Task: estimate the r2SCAN+SOC result for La₃ScSe₆ (space group Pnnm).
Answer: valence spin splitting 0.00 meV, valence spin splitting coefficient α 0.00 eV Å, conduction spin splitting 0.00 meV and conduction spin splitting coefficient α 0.00 eV Å

Task: estimate the r2SCAN+SOC result for KLiZrTe3 (space group P21/m).
Answer: valence spin splitting 0.00 meV, valence spin splitting coefficient α 0.00 eV Å, conduction spin splitting 0.00 meV and conduction spin splitting coefficient α 0.00 eV Å